DFT results

Compound & Space group & Case & Functional & Remark & Result \\
\hline
a-InGaZnO4 obtained at a quenching rate of 3 K ps⁻¹ & - & In atom (bonded to 5 O; 3.50 Å from the defect) at an O vacancy holding one H (charge +1; as H on metal; the missing O was bonded to 1 In, 1 Ga and 2 Zn; nearest metals Ga at 1.9 Å, Zn at 2.1 Å, Zn at 2.5 Å, In at 2.6 Å and Ga at 3.5 Å) & HSE06 on r²SCAN geometries & such values missed their lab check, which had only other elements; a learned potential made the glass & ¹¹⁵In nuclear quadrupole coupling constant (C_Q) 191 MHz \\
a-SiO2 (4.1 OH/nm²) & - & reaction O-H* + TiCl4 → O-TiCl3* + HCl at a full inhibitor layer of acetic acid (bound by AcOH + OH* → C2H3O2* + H2O; 3.4 per nm²), 1.45 nm² of surface per supercell & ωB97M-V//r²SCAN+rVV10 & not checked against measurements; one patch of a glass that a learned potential made; the slab has a lower form & ΔE‡ relative to the separated reactants 0.55 eV; activation energy from the adsorbed state 1.42 eV; ΔE, separated reactants → adsorbed products -0.13 eV; reaction energy from the separated reactants to the separated products 0.02 eV \\
clean Si(001)-(2×1) surface, ε_xx = ε_yy = +3.0% & - & reaction SiH3CH3(g) → SiH2CH3* + H* (dissociative adsorption) at the two atoms of one dimer (bare Si and bare Si), slab model with a 2.51 nm² lateral cell & RPBE//r²SCAN+rVV10 & not checked against measurements & energy of adsorption before reaction, with negative values for bound states 0.04 eV; energy change on going from the separated reactants to the product -1.73 eV \\
CuAl2 & I4/mcm, #140 & random distribution of aluminum vacancies, 6.2 defects per 100 lattice sites, i.e. 9% of the Al sublattice & r²SCAN on PBEsol geometries & - & N(E_F) 0.34 states/(eV atom) \\
reaction MoH2Cp2(g) + 4 CH3OH(g) → Mo(s) + 5 C2H4(g) + 4 HCHO(g) & - & - & r²SCAN+rVV10//rev-vdW-DF2 & this method missed its lab check, putting depositions too far uphill & reaction energy from total electronic energies 5.23 eV; ΔG_rxn (200 °C, each gas at 1 bar) 1.60 eV; ΔG_rxn (300 °C, each gas at 1 bar) 0.93 eV; ΔG_rxn (400 °C, each gas at 1 bar) 0.28 eV \\
a-HfO2 (6.7 OH/nm²) & - & reaction O-H* + HfCp(NMe2)3 → O-Hf(C5H5)(NMe2)2* + HNMe2 (HfCp(NMe2)3 = (cyclopentadienyl)tris(dimethylamido)hafnium) at a full inhibitor layer of aniline (bound by aniline + OH* → C6H6N* + H2O; 4.2 per nm²), less one molecule per cell,, 1.19 nm² of surface per supercell & rev-vdW-DF2//r²SCAN+rVV10 & not checked against measurements; a surface atom is drawn up, over an unknown barrier; one patch of a glass that a learned potential made & ΔE, separated reactants → adsorbed products 0.34 eV; reaction energy from the separated reactants to the separated products 0.34 eV \\
beta-Si3N4 & - & hydrogen-oxygen pair (H_i–O_i), charge 0, spin 1/2, about C1 symmetry, nucleus: Si with 4 N at 1.72 to 1.76 Å, 2.82 Å from the atom with the most spin & DD-PBE0 on HSE06 geometries & this charge is never the stable one & Voronoi atomic spin population ρ 0.001 electrons \\
clean Ru(0001) & - & (1,3-cyclohexadiene)(p-cymene)ruthenium adsorbed on a full inhibitor layer of aniline (bound by aniline → C6H6N* + ½ H2; 1.9 per nm²), A = 1.57 nm², P = 10 Pa & transition-state theory on rev-vdW-DF2//r²SCAN+rVV10 & not checked against measurements; with estimated vibrations & log10(θ) at adsorption-desorption equilibrium for the intact molecule, 250 °C, reactions ignored -6.3 \\